α-cristobalite SiO2(101) with 4.9 single silanols per nm², band of the antisymmetric C-H stretch of CH3 bonded to Si (6 modes per cell) at the reacting site before the step O-SiMe3* + SiH(NMe2)3 → O-SiH(NMe2)2* + SiMe3(NMe2) (earlier: SiMe3(NMe2) binds at O-H and loses NMe2 as HNMe2), 1.6 nm² cell / PBEsol (remark: not checked against measurements) / infrared intensity (per cell, field normal to the surface) 7.7 km/mol